With DFT (r2SCAN), we obtain for Ti3P(001) (space group I-4) an electron work function of 3.94 eV.